Computed values

The complex formed by the O interstitial and a substitutional Al impurity in Si-I (charge +1, C2v symmetry, local vibrational mode: the 3rd highest of 3) was studied in DFT (r2SCAN), where its KE(defect O)/KE(mode) equals 0.61, its squared amplitude of the normalised mass-weighted eigenvector on a Si atom 1.81 Å from the defect O, larger of 2 such values equals 0.08, its mode KE fraction on one Si at 1.81 Å from defect O (lower of 2 values) equals 0.07 and its displacement angle θ relative to ⟨110⟩ (defect O) equals 0 deg. The complex formed by Ge substituting for Si and C substituting for Si in α-quartz O2Si (charge 0, C1 symmetry, local vibrational mode: the 2nd highest of 5, in a phonon gap) was studied in DFT (r2SCAN), where its KE(defect C)/KE(mode) equals 0.39, its fraction of the mode's kinetic energy on an O atom 1.40 Å from the defect's C (larger fraction of 2 such atoms) equals 0.16, its modal KE fraction (O neighbour, 1.39 Å from defect C) equals 0.06, its mode KE fraction on one nearby O equals 0.03, its KE(O)/KE(mode) for O at 1.40 Å from defect C (lower ratio of 2 such atoms) equals 0.03 and its vibration angle of the defect's C atom with respect to the c-axis equals 72 deg. The complex formed by antisite Si on the C sublattice and Cl substituting for C in 4H-CSi (4H polytype, charge +1, Cs symmetry, local vibrational mode: the 3rd highest of 3, mainly a stretch of Si-Si, in a phonon gap) was studied in DFT (r2SCAN) (remark: the structure may be metastable in r2SCAN), where its KE(defect Si)/KE(mode) equals 0.34, its fractional contribution to the mode kinetic energy from one Si neighbor 2.16 Å from the defect's Si equals 0.26, its fractional contribution to the mode kinetic energy from one Si neighbor 2.12 Å from the defect's Si equals 0.12 and its vibration angle of the defect's Si atom with respect to the c-axis equals 24 deg. Si on Ga's site next to a vacancy of Ga in InGaZnO4 (P2/m) (Ga and Zn ordered in rows, charge -2, C1 symmetry, local vibrational mode: the 2nd highest of 4) was studied in DFT (r2SCAN), where its modal KE fraction (O neighbour, 1.65 Å from defect Si) equals 0.45, its KE(defect Si)/KE(mode) equals 0.35, its modal KE fraction (O neighbour, 1.67 Å from defect Si) equals 0.09 and its modal KE fraction (O neighbour, 1.61 Å from defect Si) equals 0.07. The complex formed by the H interstitial and Ga substituting for Ge in rutile GeO2 (P42/mnm, No. 136) (charge 0, C1 symmetry, local vibrational mode: the 3rd highest of 3, a bend or wag of H across its bond to O) was studied in DFT (r2SCAN) (remark: may lie within the host's longitudinal optical band), where its KE(defect H)/KE(mode) equals 0.74, its modal KE fraction (O neighbour, 0.98 Å from defect H) equals 0.09 and its vibration angle of the defect's H atom with respect to the c-axis equals 8 deg. Within DFT (r2SCAN), the complex formed by the H interstitial and the C self-interstitial in C (Fd-3m, No. 227) (charge +1, Cs symmetry, local vibrational mode: the 2nd highest of 6 found about its light atoms) is found to have a KE(defect H)/KE(mode) of 0.40, a fractional contribution to the mode kinetic energy from one C neighbor 1.30 Å from the defect's C of 0.32, a KE(defect C)/KE(mode) of 0.23 and a displacement angle θ relative to ⟨100⟩ (defect H) of 11 deg. Within DFT (r2SCAN), the H interstitial in zircon-type HfO4Si (charge +1, C1 symmetry, local vibrational mode: the highest of 4, mainly a stretch of O-H) is found to have a KE(defect H)/KE(mode) of 0.94, a modal KE fraction (O neighbour, 1.00 Å from defect H) of 0.06 and a vibration angle of the defect's H atom with respect to the c-axis of 87 deg. S on N's site next to interstitial H in wurtzite GaN (P63mc) (charge 0, Cs symmetry, local vibrational mode: the 3rd highest of 3) was studied in DFT (r2SCAN), where its KE(defect H)/KE(mode) equals 0.93 and its vibration angle of the defect's H atom with respect to the c-axis equals 19 deg. The complex formed by N substituting for O and Ga substituting for Zr in m-O2Zr (charge +2, at a 3-fold site of O, C1 symmetry, local vibrational mode: the only one) was studied in DFT (r2SCAN), where its KE(defect N)/KE(mode) equals 0.55, its modal KE fraction (O neighbour, 1.41 Å from defect N) equals 0.31 and its modal KE fraction (O neighbour, 1.45 Å from defect N) equals 0.13. The complex formed by a Ga vacancy and B substituting for Ga in zinc blende AsGa (charge -3, Cs symmetry, local vibrational mode: the 3rd highest of 3) was studied in DFT (r2SCAN), where its KE(defect B)/KE(mode) equals 0.93, its fraction of the mode's kinetic energy on an As atom 2.21 Å from the defect's B (larger fraction of 2 such atoms) equals 0.02, its KE(As)/KE(mode) for As at 2.21 Å from defect B (lower ratio of 2 such atoms) equals 0.02 and its displacement angle θ relative to ⟨110⟩ (defect B) equals 0 deg. B substituting for Si in beta-N4Si3 (P63/m, No. 176) (charge 0, Cs symmetry, local vibrational mode: the highest of 2, in a phonon gap) was studied in DFT (r2SCAN), where its KE(defect B)/KE(mode) equals 0.19, its fraction of the mode's kinetic energy on an N atom 1.59 Å from the defect's B (larger fraction of 2 such atoms) equals 0.17, its modal KE fraction (N neighbour, 1.58 Å from defect B) equals 0.17, its KE(N)/KE(mode) for N at 1.59 Å from defect B (lower ratio of 2 such atoms) equals 0.15 and its modal KE fraction (N neighbour, 1.72 Å from defect B) equals 0.03. Within DFT (r2SCAN), the complex formed by F substituting for O and C substituting for Al in sapphire (Al2O3) (charge +2, C1 symmetry, local vibrational mode: the highest of 3) is found to have a KE(defect C)/KE(mode) of 0.75, a modal KE fraction (O neighbour, 1.29 Å from defect C) of 0.13, a modal KE fraction (O neighbour, 1.30 Å from defect C) of 0.07 and a vibration angle of the defect's C atom with respect to the c-axis of 89 deg. Within DFT (r2SCAN), Si substituting for Y in C-type O3Y2 (charge +1, C2 symmetry, local vibrational mode: the highest of 4) is found to have a KE(defect Si)/KE(mode) of 0.47, a kinetic energy distribution (KED) fraction for the most strongly contributing of 4 O atoms located 1.69 Å from the defect Si of 0.17, a fraction of the mode's kinetic energy on an O atom 1.69 Å from the defect's Si (2nd largest fraction among 4 such atoms) of 0.17, a proportion of the vibrational mode's kinetic energy carried by an O neighbour 1.69 Å away from the Si of the defect (3rd greatest share of 4 such neighbours) of 0.06, a fraction of the mode's kinetic energy on one O atom 1.69 Å from the defect Si (4th largest among 4 such O atoms) of 0.05 and a displacement angle θ relative to ⟨100⟩ (defect Si) of 20 deg. Ga on Ge's site next to P on Ge's site in diamond-cubic Ge (Fd-3m) (at the measured lattice, charge 0, C3v symmetry, local vibrational mode: the 2nd highest of 2) was studied in DFT (r2SCAN), where its KE(defect P)/KE(mode) equals 0.77, its fraction of the mode's kinetic energy on a Ga atom 2.42 Å from the defect's P atom equals 0.09, its mode KE fraction on one Ge at 2.41 Å from defect P (max. of 3 values) equals 0.04, its 2nd largest fractional contribution to the mode kinetic energy among the 3 Ge neighbours 2.41 Å away from the P of the defect equals 0.03, its mode KE fraction on one Ge at 2.41 Å from defect P (3rd highest of 3 values) equals 0.03 and its displacement angle θ relative to ⟨111⟩ (defect P) equals 2 deg. Within DFT (r2SCAN), the complex formed by the H interstitial and C substituting for S in 2H-S2W (P63/mmc, No. 194) (2H polytype, at the measured lattice, charge -1, C3v symmetry, local vibrational mode: the 2nd highest of 4, a bend or wag of H across its bond to C, 2-fold degenerate) is found to have a KE(defect H)/KE(mode) of 0.89 and a KE(defect C)/KE(mode) of 0.11. Within DFT (r2SCAN), the complex formed by the H interstitial and N substituting for Te in sphalerite TeZn (charge 0, C3v symmetry, local vibrational mode: the 2nd highest of 5, a bend or wag of H across its bond to N, 2-fold degenerate) is found to have a KE(defect H)/KE(mode) of 0.92 and a KE(defect N)/KE(mode) of 0.08.